## clean Mo(110), reaction [C6H5N]H* + TaCl5 → [C6H5N]TaCl4* + HCl at a full inhibitor layer of aniline (bound by aniline → C6H6N* + ½ H2; 2.6 per nm²), 1.54 nm² surface unit cell
r²SCAN+rVV10 results
remark: not checked against measurements
TS energy relative to separated reactants: 0.16 eV
reaction barrier from the adsorbed state: 1.25 eV
ΔE, separated reactants → adsorbed products: -0.43 eV
ΔEr for non-interacting reactants going to non-interacting products: 0.11 eV

## amorphous SiO2 with 4.1 OH per nm², reaction O-H* + Ru(dmbd)(CO)3 → O-Ru(CO)3(dmbd·H)* (Ru(dmbd)(CO)3 = tricarbonyl(2,3-dimethylbutadiene)ruthenium) at a full inhibitor layer of butylphosphonic acid (bound by BuPO3H2 + OH* → PC4H10O3* + H2O; 3.4 per nm²), 1.45 nm² cell
rev-vdW-DF2//r²SCAN+rVV10 results
remark: not checked against measurements; from a constrained structure, not a true saddle; one patch of a glass that a learned potential made; the slab has a lower form
TS energy relative to separated reactants: 4.94 eV
reaction barrier from the adsorbed state: 5.61 eV

## clean Co(0001), reaction Ru(EtCp)2 → Ru(EtCp)* + EtCp* (Ru(EtCp)2 = bis(ethylcyclopentadienyl)ruthenium) at a full inhibitor layer of butanal (bound by butanal → C4H7O* + ½ H2; 6.1 per nm²), 1.47 nm² surface unit cell
optB88-vdW//r²SCAN+rVV10 results
remark: not checked against measurements; a structure isn't fully relaxed; a surface atom is drawn up, over an unknown barrier; the top may be a constrained point on the way into the layer
TS energy relative to separated reactants: 4.14 eV
change in transition-state energy on inhibition, inhibited minus uninhibited, most favourable site on each surface: 4.59 eV

## fluorosilicate glass (SiOF) with 7% F (modelled as Si36F8O68), reaction Si-O + H2O → Si-OH + H-O of one molecule with one Si-O bond, mean over 3 typical bonds
PBE0-D3(BJ) on r²SCAN+rVV10 geometries results
remark: barely checked against measurements; the glass is a bond-switching model; probably about 0.2 eV too low, to judge by coupled cluster on molecules
transition-state energy relative to the gas-phase molecule and pristine glass: 1.42 eV
activation energy relative to the molecule's lowest-energy state next to the bond: 1.56 eV

## amorphous Si3N4 film surface with NH2 and NH site densities of 4.3 and 4.3 nm⁻², respectively, reaction N-H* + MoO2Cl2 → N-MoO2Cl* + HCl at a full inhibitor layer of methanesulfonic acid (bound by MeSO3H + NH2* → CH3SO3* + NH3; 3.4 per nm²), less one molecule per cell,, 1.16 nm² surface unit cell
optB88-vdW//r²SCAN+rVV10 results
remark: not checked against measurements; its edge-sharing tetrahedra may be unusually reactive; one patch of a glass that a learned potential made; the slab has a lower form
TS energy relative to separated reactants: 0.48 eV
reaction barrier from the adsorbed state: 1.60 eV
ΔE, separated reactants → adsorbed products: -0.23 eV
ΔEr for non-interacting reactants going to non-interacting products: 0.14 eV

## amorphous Al2O3 with 7.2 OH per nm², reaction Mo(CO)6 → Mo(CO)5* + CO at a full inhibitor layer of hexafluoroacetylacetone (enol) (bound by Hhfac + OH* → C5HO2F6* + H2O; 2.7 per nm²), less one molecule per cell,, 1.11 nm² cell
rev-vdW-DF2//r²SCAN+rVV10 results
remark: not checked against measurements; an unconfirmed saddle; one patch of a glass that a learned potential made; the slab has a lower form
TS energy relative to separated reactants: 1.72 eV
reaction barrier from the adsorbed state: 2.07 eV

## bare TiN(100) surface, reaction [C4H9S]* + MoOF4 → F* + [C4H9S]MoOF3* at a full inhibitor layer of butanethiol (bound by BuSH → C4H9S* + ½ H2; 5.6 per nm²), less one molecule per cell,, 1.78 nm² surface unit cell
optB88-vdW//r²SCAN+rVV10 results
remark: not checked against measurements; from a constrained structure, not a true saddle; the reference layer relaxed to a lower form; the top may be a constrained point on the way into the layer
TS energy relative to separated reactants: -0.41 eV

## clean Ru(0001), reaction C6H15O3Si* + H2 → Si(nPr)(OMe)3 + H* at a full inhibitor layer of trimethoxy(propyl)silane (bound by Si(nPr)(OMe)3 → SiC6H15O3* + ½ H2; 1.9 per nm²), 1.57 nm² surface unit cell
rev-vdW-DF2//r²SCAN+rVV10 results
remark: r2SCAN+rVV10 missed its lab check on layers' densities and losses; a barrierless path may exist; a higher saddle may lie on the way; the reference surface relaxed to a lower form
TS energy relative to separated reactants: -0.24 eV
maximum barrier from a local minimum on the reaction path: 0.61 eV

## Si28B24N54C8H10 model of amorphous SiBCN with 8 at.% hydrogen, reaction B-C + H2 → B-H + H-C of one molecule with one B-C bond, attack on B (linked to 2 N, 1 C) with C leaving (linked to 2 B, 2 Si, at 99°/111°/118° to the breaking bond), for one representative linkage of 1.55 Å
rev-vdW-DF2 on r²SCAN+rVV10 geometries results
remark: barely checked against measurements; the glass is a bond-switching model; other bonds change too; this glass's gap and easiest reactions may be those of defects; probably about 0.2 eV too low, to judge by coupled cluster on molecules
transition-state energy relative to the gas-phase molecule and pristine glass: 2.06 eV
activation energy relative to the molecule's lowest-energy state next to the bond: 2.15 eV

## clean W(110), reaction Hf(NMe2)4 → Hf(NMe2)3* + NMe2* (Hf(NMe2)4 = tetrakis(dimethylamido)hafnium) at a full inhibitor layer of pyrrole (bound by pyrrole → C4H4N* + ½ H2; 4.7 per nm²), less one molecule per cell,, 1.48 nm² surface unit cell
r²SCAN+rVV10 results
remark: not checked against measurements
TS energy relative to separated reactants: 0.44 eV
reaction barrier from the adsorbed state: 1.62 eV
change in transition-state energy on inhibition, inhibited minus uninhibited, most favourable site on each surface: 4.02 eV
ΔE, separated reactants → adsorbed products: 0.08 eV

## clean C54-TiSi2(001), reaction RuCpEt(CO)2 → Ru(C5H5)(CO)2* + Et* (RuCpEt(CO)2 = dicarbonyl(cyclopentadienyl)(ethyl)ruthenium), 1.57 nm² surface unit cell
optB88-vdW//r²SCAN+rVV10 results
remark: r2SCAN+rVV10 missed its lab check on barriers; a higher saddle may lie on the way; the slab has a lower form
TS energy relative to separated reactants: -1.38 eV

## clean Cu(111), reaction Ru(tmm)(CO)3 → Ru(CO)3* + tmm* (Ru(tmm)(CO)3 = tricarbonyl(trimethylenemethane)ruthenium) at a full inhibitor layer of butylphosphonic acid (bound by BuPO3H2 → PC4H10O3* + ½ H2; 5.4 per nm²), 1.48 nm² surface unit cell
optB88-vdW//r²SCAN+rVV10 results
remark: not checked against measurements; a surface atom is drawn up, over an unknown barrier; from a constrained structure, not a true saddle; its electronic state is in doubt
TS energy relative to separated reactants: 2.55 eV
reaction barrier from the adsorbed state: 3.05 eV
change in transition-state energy on inhibition, inhibited minus uninhibited, most favourable site on each surface: 2.65 eV

## amorphous hydrogenated silicon carbonitride (a-SiCN:H) containing 39 at.% hydrogen (Si36N22C28H54 model), reaction Si-N + NH3 → Si-NH2 + H-N of one molecule with one Si-N bond, average of 3 typical bonds
rev-vdW-DF2 on r²SCAN+rVV10 geometries results
remark: barely checked against measurements; the glass is a bond-switching model; probably about 0.2 eV too low, to judge by coupled cluster on molecules; at some sites the attacked bond doesn't fully break; at some sites a higher saddle may lie on the way
transition-state energy relative to the gas-phase molecule and pristine glass: 2.28 eV
activation energy relative to the molecule's lowest-energy state next to the bond: 2.42 eV

## amorphous HfO2 with 6.7×10¹⁴ OH/cm², reaction O-[C5H13O2Si]* + Ru(EtCp)2 → O-Ru(EtCp)* + [C5H13O2Si]EtCp* (Ru(EtCp)2 = bis(ethylcyclopentadienyl)ruthenium) at a full inhibitor layer of trimethoxy(propyl)silane (bound by Si(nPr)(OMe)3 + H* → SiC5H13O2* + CH4O; 2.5 per nm²), less one molecule per cell,, 1.19 nm² surface unit cell
ωB97M-V//r²SCAN+rVV10 results
remark: not checked against measurements; from a constrained structure, not a true saddle; one patch of a glass that a learned potential made
TS energy relative to separated reactants: 4.95 eV
reaction barrier from the adsorbed state: 6.11 eV

## amorphous GeO2 network, reaction Ge-O + H2O → Ge-OH + H-O of one molecule with one Ge-O bond, scission of a representative 1.75 Å bond, with 4 O around the attacked germanium and 2 Ge subtending 132° at the leaving oxygen
PBE0-D3(BJ) on r²SCAN+rVV10 geometries results
remark: barely checked against measurements; a learned potential made the glass; probably about 0.2 eV too low, to judge by coupled cluster on molecules; the attacked bond doesn't fully break
transition-state energy relative to the gas-phase molecule and pristine glass: 0.91 eV

## Cu2O(100) with 5.6 bridging OH/nm² (model of native copper oxide), reaction [C6H6N]* + MoCl5 → Cl* + [C6H6N]MoCl4 at a full inhibitor layer of aniline (bound by aniline + OH* → C6H6N* + H2O; 4.2 per nm²), less one molecule per cell,, 1.43 nm² surface unit cell
HSE06-D3(BJ)//r²SCAN+rVV10 results
remark: not checked against measurements; a structure isn't fully relaxed; from a constrained structure, not a true saddle; its electronic state is in doubt
TS energy relative to separated reactants: -0.05 eV

## monoclinic ZrO2(-111), hydroxylated (4.5 bridging OH per nm²), reaction [C5H13O2Si]* + HfCl4 → Cl* + [C5H13O2Si]HfCl3* at a full inhibitor layer of trimethoxy(propyl)silane (bound by Si(nPr)(OMe)3 + H* → SiC5H13O2* + CH4O; 2.3 per nm²), 1.33 nm² surface unit cell
optB88-vdW//r²SCAN+rVV10 results
remark: not checked against measurements; from a constrained structure, not a true saddle; the constraint may raise the top
TS energy relative to separated reactants: 0.78 eV
reaction barrier from the adsorbed state: 1.23 eV

## amorphous hydrogenated silicon nitride (SiN:H) with 20 atomic percent hydrogen (simulation cell Si44N62H26), reaction Si-H + CH3OH → Si-OCH3 + H2 of one molecule with one Si-H bond, for one typical Si–H bond of length 1.48 Å, with Si bound to 1 H and 3 N and the departing H bound to 1 Si
PBE0-D3(BJ) on r²SCAN+rVV10 geometries results
remark: barely checked against measurements; the glass is a bond-switching model; probably about 0.2 eV too low, to judge by coupled cluster on molecules
transition-state energy relative to the gas-phase molecule and pristine glass: 2.02 eV
activation energy relative to the molecule's lowest-energy state next to the bond: 2.10 eV

## amorphous TiO2 with 4.1 OH per nm², reaction MoCl5 → MoCl4* + Cl* at a full inhibitor layer of ethanol (bound by EtOH + OH* → C2H5O* + H2O; 4.1 per nm²), less one molecule per cell,, 1.46 nm² cell
optB88-vdW//r²SCAN+rVV10 results
remark: not checked against measurements; from a constrained structure, not a true saddle; one patch of a glass that a learned potential made; the constraint may raise the top
TS energy relative to separated reactants: -1.34 eV
reaction barrier from the adsorbed state: 0.18 eV
change in transition-state energy on inhibition, inhibited minus uninhibited, most favourable site on each surface: -0.04 eV

## amorphous SiOₓ with x = 1.75 (modelled as Si40O70), reaction Si-O + H2O → Si-OH + H-O of one molecule with one Si-O bond, mean over 3 typical bonds
r²SCAN on r²SCAN+rVV10 geometries results
remark: barely checked against measurements; the glass is a bond-switching model; probably about 0.2 eV too low, to judge by coupled cluster on molecules; a higher saddle may lie on the way; at some sites a higher saddle may lie on the way
transition-state energy relative to the gas-phase molecule and pristine glass: 1.49 eV
activation energy relative to the molecule's lowest-energy state next to the bond: 1.82 eV

## amorphous CaMgSi2O6 network, reaction Si-O + H2O → Si-OH + H-O of one molecule with one Si-O bond, one site chosen for a low-lying TS, d(Si–O) = 1.7 Å, ∠Si–O–Si = 126°, 5 O on the attacked Si, 2 Si on the leaving O
r²SCAN+rVV10 results
remark: barely checked against measurements; a learned potential made the glass; other bonds change too; probably about 0.2 eV too low, to judge by coupled cluster on molecules; the search is unsure in glasses with a metal
transition-state energy relative to the gas-phase molecule and pristine glass: -0.28 eV

## amorphous ZrSiO4 network, reaction Zr-O + H2O → Zr-OH + H-O of one molecule with one Zr-O bond, at one typical 1.99 Å bond of the attacked ZrO8 unit, leaving O attached to 1 Si and 1 Zr, its other bond at 160° to this one
PBE0-D3(BJ) on r²SCAN+rVV10 geometries results
remark: barely checked against measurements; a learned potential made the glass; other bonds change too; probably about 0.2 eV too low, to judge by coupled cluster on molecules; the search is unsure in glasses with a metal; the attacked bond doesn't fully break; a higher saddle may lie on the way
transition-state energy relative to the gas-phase molecule and pristine glass: 1.56 eV

## amorphous Zr2Al2O7, reaction Al-O + NH3 → Al-NH2 + H-O of one molecule with one Al-O bond, at one 1.85 Å bond picked as typical, with the attacked Al bonded to 6 O, and the leaving O to 2 Al and 1 Zr at angles of 111° and 114° to the bond
r²SCAN on r²SCAN+rVV10 geometries results
remark: barely checked against measurements; a learned potential made the glass; other bonds change too; probably about 0.2 eV too low, to judge by coupled cluster on molecules; the search is unsure in glasses with a metal; the attacked bond doesn't fully break
transition-state energy relative to the gas-phase molecule and pristine glass: 2.87 eV
activation energy relative to the molecule's lowest-energy state next to the bond: 0.27 eV

## amorphous MoO3 surface bearing 4.1 OH groups per square nanometer, a model of the native oxide on Mo metal, reaction Hf(OiPr)4 → Hf(OiPr)3* + OiPr* (Hf(OiPr)4 = tetraisopropoxohafnium), 1.46 nm² surface unit cell
HSE06-D3(BJ)//r²SCAN+rVV10 results
remark: r2SCAN+rVV10 missed its lab check on barriers; from a constrained structure, not a true saddle; one patch of a glass that a learned potential made
TS energy relative to separated reactants: -1.36 eV